Computed values

Within r2SCAN with HSE06 band edges, a Pd substitutional on Zr in m-ZrO2 (remark: a charge may not be stable) is found to have a no-phonon line energy for electron trapping by the defect in charge state -1 of 2.70 eV, a lattice relaxation energy for electron capture by the -1 charge state of 1.85 eV, a mean phonon energy of the q → q − 1 electron-capture transition with q = -1 of 38 meV, a classical electron capture barrier for charge state -1 of 0.10 eV and a PL band width W(300 K) for electron capture by the -1 state of 0.79 eV.
Within r2SCAN with HSE06 band edges + a polaron self-interaction correction, the Na interstitial in Al7ScN8 in Cm (chemically ordered alloy) (remark: a lower state may be missing) is found to have a ZPL for capture of a valence-band hole (initial charge state 0) of 4.69 eV, a relaxation energy E_rel (hole capture, initial charge 0) of 0.53 eV, a mean energy of the phonons coupled to hole capture by a centre of charge 0 of 87 meV, a HR factor S, lower limit (h⁺ capture, charge state 0) of 6.2, a classical energy barrier for hole capture by multiphonon emission at charge 0 of 8.10 eV and a FWHM at 300 K of the luminescence from hole capture by a centre of charge 0 of 0.52 eV.
A Fe substitutional on C in 3C-SiC in F-43m was studied in r2SCAN with HSE06 band edges (remark: this method missed its lab check on levels), where its no-phonon line energy for electron trapping by the defect in charge state +2 equals 1.16 eV, its lattice relaxation energy for electron capture by the +2 charge state equals 0.49 eV, its mean phonon energy of the q → q − 1 electron-capture transition with q = +2 equals 59 meV, its Huang–Rhys factor (lower bound) for electron capture in the +2 charge state equals 8.3, its classical electron capture barrier for charge state +2 equals 0.23 eV and its PL band width W(300 K) for electron capture by the +2 state equals 0.44 eV.
An Al substitutional on Ge in tetragonal GeO2 was studied in HSE06 (remark: not checked against measurements), where its no-phonon line energy for electron trapping by the defect in charge state 0 equals 3.57 eV, its lattice relaxation energy for electron capture by the 0 charge state equals 1.24 eV, its mean phonon energy of the q → q − 1 electron-capture transition with q = 0 equals 66 meV, its Huang–Rhys factor (lower bound) for electron capture in the 0 charge state equals 18.8, its classical electron capture barrier for charge state 0 equals 1.09 eV and its photoluminescence peak energy for radiative recombination of a conduction-band electron with the defect in charge state 0 equals 2.33 eV.
Within DD-RSH-CAM, Mo on B's site in BN in F-43m is found to have a ZPL for capture of a valence-band hole (initial charge state 0) of 4.21 eV, a relaxation energy E_rel (hole capture, initial charge 0) of 0.48 eV, a mean energy of the phonons coupled to hole capture by a centre of charge 0 of 119 meV, a HR factor S, lower limit (h⁺ capture, charge state 0) of 4.0, a classical energy barrier for hole capture by multiphonon emission at charge 0 of 7.28 eV and a luminescence band maximum for radiative capture of a hole by the defect with charge 0 of 3.73 eV.
Within HSE06, a Ge substitutional on Ga in CuAu-ordered AlGaAs2 in P-4m2 (chemically ordered alloy) (remark: not converged with the cell's size; this method missed its lab check on levels) is found to have a ZPL for capture of a valence-band hole (initial charge state 0) of 1.67 eV, a relaxation energy E_rel (hole capture, initial charge 0) of 0.20 eV, a mean energy of the phonons coupled to hole capture by a centre of charge 0 of 28 meV, a HR factor S, lower limit (h⁺ capture, charge state 0) of 7.1, a classical energy barrier for hole capture by multiphonon emission at charge 0 of 2.68 eV and a luminescence band maximum for radiative capture of a hole by the defect with charge 0 of 1.47 eV.
Within HSE06, Ga on Si's site in β-Si3N4 in P63/m (remark: not checked against measurements) is found to have a no-phonon line energy for electron trapping by the defect in charge state 0 of 5.12 eV, a lattice relaxation energy for electron capture by the 0 charge state of 0.89 eV, a mean phonon energy of the q → q − 1 electron-capture transition with q = 0 of 85 meV, a Huang–Rhys factor (lower bound) for electron capture in the 0 charge state of 10.4, a classical electron capture barrier for charge state 0 of 5.02 eV and a photoluminescence peak energy for radiative recombination of a conduction-band electron with the defect in charge state 0 of 4.23 eV.
A P substitutional on Mo in rhombohedral MoS2 was studied in HSE06 (remark: this method missed its lab check on levels), where its no-phonon line energy for electron trapping by the defect in charge state 0 equals 1.13 eV, its lattice relaxation energy for electron capture by the 0 charge state equals 0.09 eV, its mean phonon energy of the q → q − 1 electron-capture transition with q = 0 equals 33 meV, its Huang–Rhys factor (lower bound) for electron capture in the 0 charge state equals 2.6, its classical electron capture barrier for charge state 0 equals 3.10 eV and its photoluminescence peak energy for radiative recombination of a conduction-band electron with the defect in charge state 0 equals 1.04 eV.
Within HSE06, a Mo substitutional on Cd in wurtzite CdSe is found to have a ZPL for capture of a valence-band hole (initial charge state +1) of 0.86 eV, a relaxation energy E_rel (hole capture, initial charge +1) of 0.44 eV, a mean energy of the phonons coupled to hole capture by a centre of charge +1 of 21 meV, a HR factor S, lower limit (h⁺ capture, charge state +1) of 21.0, a classical energy barrier for hole capture by multiphonon emission at charge +1 of 0.10 eV and a luminescence band maximum for radiative capture of a hole by the defect with charge +1 of 0.42 eV.
A Pd substitutional on Ga in α-Ga2O3 was studied in HSE06, where its ZPL for capture of a valence-band hole (initial charge state 0) equals 2.72 eV, its relaxation energy E_rel (hole capture, initial charge 0) equals 1.16 eV, its mean energy of the phonons coupled to hole capture by a centre of charge 0 equals 63 meV, its HR factor S, lower limit (h⁺ capture, charge state 0) equals 18.6, its classical energy barrier for hole capture by multiphonon emission at charge 0 equals 0.52 eV and its luminescence band maximum for radiative capture of a hole by the defect with charge 0 equals 1.55 eV.
Within r2SCAN with HSE06 band edges, a Sc substitutional on Ta in B-Ta2O5 (remark: a charge may not be stable) is found to have a no-phonon line energy for electron trapping by the defect in charge state -1 of 3.60 eV, a lattice relaxation energy for electron capture by the -1 charge state of 1.35 eV, a mean phonon energy of the q → q − 1 electron-capture transition with q = -1 of 53 meV, a Huang–Rhys factor (lower bound) for electron capture in the -1 charge state of 25.6, a classical electron capture barrier for charge state -1 of 0.94 eV and a PL band width W(300 K) for electron capture by the -1 state of 0.71 eV.
F on N's site in Si2ON2 in Cmc21 was studied in r2SCAN with HSE06 band edges, where its no-phonon line energy for electron trapping by the defect in charge state +2 equals 3.78 eV, its lattice relaxation energy for electron capture by the +2 charge state equals 2.55 eV, its mean phonon energy of the q → q − 1 electron-capture transition with q = +2 equals 37 meV, its Huang–Rhys factor (lower bound) for electron capture in the +2 charge state equals 69.2, its classical electron capture barrier for charge state +2 equals 0.15 eV and its PL band width W(300 K) for electron capture by the +2 state equals 0.92 eV.
Ge on Zr's site in HfZrO4 in P21 (an ordered alloy) was studied in r2SCAN with HSE06 band edges, where its ZPL for capture of a valence-band hole (initial charge state -2) equals 3.52 eV, its relaxation energy E_rel (hole capture, initial charge -2) equals 1.23 eV, its mean energy of the phonons coupled to hole capture by a centre of charge -2 equals 58 meV, its HR factor S, lower limit (h⁺ capture, charge state -2) equals 21.0, its classical energy barrier for hole capture by multiphonon emission at charge -2 equals 1.07 eV and its FWHM at 300 K of the luminescence from hole capture by a centre of charge -2 equals 0.70 eV.
Within DD-RSH-CAM, a F substitutional on O in rhombohedral TiBaO3 (remark: this method missed its lab check on levels) is found to have a ZPL for capture of a valence-band hole (initial charge state 0) of 3.87 eV, a relaxation energy E_rel (hole capture, initial charge 0) of 1.45 eV, a mean energy of the phonons coupled to hole capture by a centre of charge 0 of 77 meV, a HR factor S, lower limit (h⁺ capture, charge state 0) of 19.0, a classical energy barrier for hole capture by multiphonon emission at charge 0 of 1.01 eV and a luminescence band maximum for radiative capture of a hole by the defect with charge 0 of 2.42 eV.
An As substitutional on O in cubic Y2O3 was studied in r2SCAN with HSE06 band edges (remark: this method missed its lab check on levels), where its ZPL for capture of a valence-band hole (initial charge state -1) equals 3.39 eV, its relaxation energy E_rel (hole capture, initial charge -1) equals 0.98 eV, its mean energy of the phonons coupled to hole capture by a centre of charge -1 equals 51 meV, its HR factor S, lower limit (h⁺ capture, charge state -1) equals 19.2, its classical energy barrier for hole capture by multiphonon emission at charge -1 equals 1.48 eV and its FWHM at 300 K of the luminescence from hole capture by a centre of charge -1 equals 0.61 eV.
Within r2SCAN with HSE06 band edges, a Bi substitutional on Cu in cuprite (Cu2O) is found to have a ZPL for capture of a valence-band hole (initial charge state 0) of 1.06 eV, a relaxation energy E_rel (hole capture, initial charge 0) of 0.06 eV and a FWHM at 300 K of the luminescence from hole capture by a centre of charge 0 of 0.13 eV.
Ge on W's site in 2H-WSe2 in P63/mmc was studied in DD-RSH-CAM, where its ZPL for capture of a valence-band hole (initial charge state -2) equals 0.89 eV, its relaxation energy E_rel (hole capture, initial charge -2) equals 0.05 eV, its luminescence band maximum for radiative capture of a hole by the defect with charge -2 equals 0.83 eV and its FWHM at 300 K of the luminescence from hole capture by a centre of charge -2 equals 0.13 eV.
The H interstitial in 2H-WS2 in P63/mmc was studied in DD-RSH-CAM (remark: a charge may not be stable; not checked against measurements), where its ZPL for capture of a valence-band hole (initial charge state 0) equals 1.02 eV, its relaxation energy E_rel (hole capture, initial charge 0) equals 0.68 eV, its mean energy of the phonons coupled to hole capture by a centre of charge 0 equals 51 meV, its HR factor S, lower limit (h⁺ capture, charge state 0) equals 13.3 and its classical energy barrier for hole capture by multiphonon emission at charge 0 equals 0.04 eV.
Within r2SCAN with HSE06 band edges + a polaron self-interaction correction, Na on Ga's site in GaAl7N8 in Cm (an ordered alloy) is found to have a no-phonon line energy for electron trapping by the defect in charge state -1 of 3.00 eV, a lattice relaxation energy for electron capture by the -1 charge state of 0.66 eV, a mean phonon energy of the q → q − 1 electron-capture transition with q = -1 of 78 meV, a Huang–Rhys factor (lower bound) for electron capture in the -1 charge state of 8.4, a classical electron capture barrier for charge state -1 of 2.07 eV and a PL band width W(300 K) for electron capture by the -1 state of 0.56 eV.
Er on C's site in C in Fd-3m was studied in r2SCAN with HSE06 band edges (remark: not converged with the cell's size; this method missed its lab check on levels), where its no-phonon line energy for electron trapping by the defect in charge state 0 equals 2.81 eV, its lattice relaxation energy for electron capture by the 0 charge state equals 0.36 eV, its mean phonon energy of the q → q − 1 electron-capture transition with q = 0 equals 67 meV, its classical electron capture barrier for charge state 0 equals 4.21 eV and its PL band width W(300 K) for electron capture by the 0 state equals 0.39 eV.
Interstitial Ta in monoclinic HfO2 in P21/c was studied in DD-RSH-CAM (remark: a lower state may be missing; this method missed its lab check on levels), where its ZPL for capture of a valence-band hole (initial charge state +3) equals 3.75 eV, its relaxation energy E_rel (hole capture, initial charge +3) equals 1.14 eV, its mean energy of the phonons coupled to hole capture by a centre of charge +3 equals 63 meV, its HR factor S, lower limit (h⁺ capture, charge state +3) equals 18.1, its classical energy barrier for hole capture by multiphonon emission at charge +3 equals 1.50 eV and its luminescence band maximum for radiative capture of a hole by the defect with charge +3 equals 2.61 eV.
Within r2SCAN with HSE06 band edges, the C interstitial in AlN (remark: a lower state may be missing) is found to have a ZPL for capture of a valence-band hole (initial charge state 0) of 2.87 eV, a relaxation energy E_rel (hole capture, initial charge 0) of 1.15 eV, a mean energy of the phonons coupled to hole capture by a centre of charge 0 of 95 meV, a HR factor S, lower limit (h⁺ capture, charge state 0) of 12.1, a classical energy barrier for hole capture by multiphonon emission at charge 0 of 0.64 eV and a FWHM at 300 K of the luminescence from hole capture by a centre of charge 0 of 0.80 eV.
Within DD-RSH-CAM, a Hf substitutional on Al in Al2MgO4 spinel in Fd-3m (remark: a lower state may be missing; this method missed its lab check on levels) is found to have a ZPL for capture of a valence-band hole (initial charge state 0) of 7.76 eV, a relaxation energy E_rel (hole capture, initial charge 0) of 1.38 eV, a mean energy of the phonons coupled to hole capture by a centre of charge 0 of 78 meV, a HR factor S, lower limit (h⁺ capture, charge state 0) of 17.7, a classical energy barrier for hole capture by multiphonon emission at charge 0 of 7.35 eV and a luminescence band maximum for radiative capture of a hole by the defect with charge 0 of 6.38 eV.
An As substitutional on O in ZrSiO4 in I41/amd was studied in r2SCAN with HSE06 band edges (remark: this method missed its lab check on levels), where its ZPL for capture of a valence-band hole (initial charge state -1) equals 4.12 eV, its relaxation energy E_rel (hole capture, initial charge -1) equals 1.02 eV, its mean energy of the phonons coupled to hole capture by a centre of charge -1 equals 64 meV, its HR factor S, lower limit (h⁺ capture, charge state -1) equals 16.1, its classical energy barrier for hole capture by multiphonon emission at charge -1 equals 2.34 eV and its FWHM at 300 K of the luminescence from hole capture by a centre of charge -1 equals 0.65 eV.
A vanadium substitutional on Ti in rutile (TiO2) was studied in r2SCAN with HSE06 band edges (remark: this method missed its lab check on levels), where its ZPL for capture of a valence-band hole (initial charge state 0) equals 1.92 eV, its relaxation energy E_rel (hole capture, initial charge 0) equals 0.88 eV, its mean energy of the phonons coupled to hole capture by a centre of charge 0 equals 72 meV, its HR factor S, lower limit (h⁺ capture, charge state 0) equals 12.1, its classical energy barrier for hole capture by multiphonon emission at charge 0 equals 0.31 eV and its FWHM at 300 K of the luminescence from hole capture by a centre of charge 0 equals 0.63 eV.
A Ru substitutional on Al in AlIn3As4 in P-43m (chemically ordered alloy) was studied in DD-RSH-CAM, where its ZPL for capture of a valence-band hole (initial charge state 0) equals 0.70 eV, its relaxation energy E_rel (hole capture, initial charge 0) equals 0.21 eV, its mean energy of the phonons coupled to hole capture by a centre of charge 0 equals 22 meV, its HR factor S, lower limit (h⁺ capture, charge state 0) equals 9.8, its classical energy barrier for hole capture by multiphonon emission at charge 0 equals 0.29 eV and its luminescence band maximum for radiative capture of a hole by the defect with charge 0 equals 0.49 eV.
The Mo interstitial in YAG (Al5Y3O12) was studied in DD-RSH-CAM (remark: a lower state may be missing; this method missed its lab check on levels), where its no-phonon line energy for electron trapping by the defect in charge state +4 equals 4.51 eV, its lattice relaxation energy for electron capture by the +4 charge state equals 1.44 eV, its mean phonon energy of the q → q − 1 electron-capture transition with q = +4 equals 88 meV, its Huang–Rhys factor (lower bound) for electron capture in the +4 charge state equals 16.3, its classical electron capture barrier for charge state +4 equals 1.65 eV and its photoluminescence peak energy for radiative recombination of a conduction-band electron with the defect in charge state +4 equals 3.07 eV.
The Zn interstitial in FeSi-type RuSi in P213 was studied in r2SCAN with HSE06 band edges (remark: an unsure finite-size correction; a lower state may be missing; this method missed its lab check on levels), where its ZPL for capture of a valence-band hole (initial charge state +1) equals 0.42 eV, its relaxation energy E_rel (hole capture, initial charge +1) equals 0.06 eV and its FWHM at 300 K of the luminescence from hole capture by a centre of charge +1 equals 0.13 eV.
Within DD-RSH-CAM, a Ta substitutional on Si in zinc blende GeSi in F-43m is found to have a no-phonon line energy for electron trapping by the defect in charge state +1 of 0.65 eV, a lattice relaxation energy for electron capture by the +1 charge state of 0.10 eV, a mean phonon energy of the q → q − 1 electron-capture transition with q = +1 of 24 meV, a Huang–Rhys factor (lower bound) for electron capture in the +1 charge state of 4.0, a classical electron capture barrier for charge state +1 of 0.82 eV and a photoluminescence peak energy for radiative recombination of a conduction-band electron with the defect in charge state +1 of 0.56 eV.
Within r2SCAN with HSE06 band edges, As on O's site in α-quartz SiO2 in P3221 (remark: this method missed its lab check on levels) is found to have a ZPL for capture of a valence-band hole (initial charge state -1) of 5.18 eV, a relaxation energy E_rel (hole capture, initial charge -1) of 0.92 eV, a mean energy of the phonons coupled to hole capture by a centre of charge -1 of 86 meV, a HR factor S, lower limit (h⁺ capture, charge state -1) of 10.7, a classical energy barrier for hole capture by multiphonon emission at charge -1 of 4.92 eV and a FWHM at 300 K of the luminescence from hole capture by a centre of charge -1 of 0.69 eV.
An In substitutional on Sr in Aurivillius-phase Ta2Bi2SrO9 in Cmc21 was studied in r2SCAN with HSE06 band edges + a polaron self-interaction correction (remark: a charge may not be stable; this method missed its lab check on levels), where its ZPL for capture of a valence-band hole (initial charge state 0) equals 3.20 eV, its relaxation energy E_rel (hole capture, initial charge 0) equals 1.29 eV, its mean energy of the phonons coupled to hole capture by a centre of charge 0 equals 46 meV, its HR factor S, lower limit (h⁺ capture, charge state 0) equals 28.1, its classical energy barrier for hole capture by multiphonon emission at charge 0 equals 0.71 eV and its FWHM at 300 K of the luminescence from hole capture by a centre of charge 0 equals 0.68 eV.
A Se substitutional on O in MgO was studied in r2SCAN with HSE06 band edges, where its no-phonon line energy for electron trapping by the defect in charge state +1 equals 5.24 eV, its lattice relaxation energy for electron capture by the +1 charge state equals 0.85 eV, its mean phonon energy of the q → q − 1 electron-capture transition with q = +1 equals 72 meV, its Huang–Rhys factor (lower bound) for electron capture in the +1 charge state equals 11.8, its classical electron capture barrier for charge state +1 equals 5.69 eV and its PL band width W(300 K) for electron capture by the +1 state equals 0.62 eV.